Calculated properties

1. YbNaS2 (#166): r2SCAN+rVV10 ρ_calc 5.00 g/cm³, energy above the convex hull of competing phases -4 meV per atom, atomisation energy per atom 4.31 eV atom⁻¹, N(EF) 0.47 per eV per atom
2. Hf3O3N2 (#63): hybrid DFT (HSE06) computed smallest direct gap 4.74 eV, computed electronic band gap Eg with SOC included 4.58 eV, ρ_calc 9.08 g/cm³, energy above the convex hull of competing phases 24 meV per atom
3. In2Rb4Te5 (#2): r2SCAN+rVV10 shear modulus 5 GPa, Young's modulus 14 GPa
4. TiWB2 (Amm2): DFT (r2SCAN) atomic volume 10.2 Å³ per atom